| compound | symmetry | case | functional | remark | result |
|---|---|---|---|---|---|
| MoAs | P-6m2 | - | HSE06 | - | D(E) averaged from about 0.4 eV below to about 0.4 eV above EF 0.338 states/eV per atom; highest Gamma-point phonon wavenumber of the calculated cell 313.3 1/cm |
| rhombohedral Ti2CSb | R-3m | - | PBEsol | - | D(E) averaged from about 0.2 eV below to about 0.2 eV above EF 0.831 states/eV per atom; mean magnitude of the group velocity on the Fermi surface 3.894 10⁵ m/s; polycrystalline shear modulus in the Voigt-Reuss-Hill approximation 42.49 GPa; Young's modulus (Voigt–Reuss–Hill average) 115.8 GPa; elastic constant C11 217.2 GPa; elastic constant C12 127.0 GPa |
| Mg4S2SeTe | Cm | - | MS0 | doubtful | electron effective mass m* 0.31 m_e |
| Pb4Se3Te | C2/m | - | vdW-DF3-opt2 | - | mean atomic volume 30.4 Å³/atom |
| monoclinic AgAu2Cu2 | C2/m | - | PET-OMAD-S (machine-learned potential) | - | formation energy from the elements -0.01 eV/atom |
| rutile SnO2 | P42/mnm | +2% biaxial strain in the (100) plane | rigid-ion Morse (force field) | - | elastic strain energy 9.349 meV atom⁻¹; average in-plane stress (tensile positive) 6.158 GPa |
| tetragonal ordered NiGa0.5Al0.5 | P4/mmm | - | HSE06 | doubtful: it includes the strain energy of another functional's geometry | total-energy difference E − E_Fm-3m 0.87 meV atom⁻¹ |
| orthorhombic La2AgCu | Amm2 | - | HSE06 | - | polycrystalline shear wave velocity 1.360 km s⁻¹; Debye temperature ΘD from the average sound velocity 151.2 K |